DFT results

BEEF-vdW + harmonic transition-state theory on rescaled rev-vdW-DF2 geometries and vibrations gives outward B diffusion at Mo(111) (1.9 B atoms/nm², from the most stable subsurface site within 2.15 Å of the surface to the most stable surface site) (remark: not checked against measurements; a host atom moved far off its site; a whole plane shifted sideways, so it may depend on the slab's size) a log10 of the rate coefficient in 1/s at 200 °C of -2.8, a log10 of the rate coefficient in 1/s at 300 °C of -0.2 and a log10 of the rate coefficient in 1/s at 400 °C of 1.7.
BEEF-vdW + harmonic transition-state theory on rescaled rev-vdW-DF2 geometries and vibrations predicts that inward diffusion of N at the stepped Ru(10-15) surface (the most weakly bound atom of an adsorbed layer of 9.9 N atoms/nm² (10 per cell), with the others left on the surface, from its most stable site up to 2.15 Å deep to that 2.15 to 4.3 Å deep) (remark: not checked against measurements) has a log10 of the rate coefficient in 1/s at 200 °C of -6.9, a log10 of the rate coefficient in 1/s at 300 °C of -3.4 and a log10 of the rate coefficient in 1/s at 400 °C of -1.0.
RPBE + harmonic transition-state theory on rescaled rev-vdW-DF2 geometries and vibrations predicts that inward diffusion of hydrogen at the Si-terminated (021) surface of C49 TiSi2 (axes a < c < b, the most weakly bound atom of an adsorbed layer of 9.8 H atoms/nm² (8 per cell), with the others left on the surface, from its most stable site on the surface to that up to 2.37 Å deep, no tunneling) (remark: not checked against measurements; the real surface would probably be partly covered by its own adatoms) has a log10 of the rate coefficient in 1/s at 200 °C of 1.0, a log10 of the rate coefficient in 1/s at 300 °C of 3.1 and a log10 of the rate coefficient in 1/s at 400 °C of 4.6.
r²SCAN+rVV10 + harmonic transition-state theory on rescaled rev-vdW-DF2 geometries and vibrations gives inward nitrogen diffusion at NiSi2(111) (Si-terminated) (most weakly bound atom of a 5.9 atoms/nm² N adlayer (3 per cell), the rest remaining adsorbed, from its most stable subsurface site within 2.58 Å of the surface to its most stable site at a depth of 2.58–5.16 Å) (remark: not checked against measurements; the layer reconstructs the surface, and other reconstructions may be lower; a whole plane shifted sideways, so it may depend on the slab's size) a log10 of the rate coefficient in 1/s at 200 °C of -6.6, a log10 of the rate coefficient in 1/s at 300 °C of -3.1 and a log10 of the rate coefficient in 1/s at 400 °C of -0.7.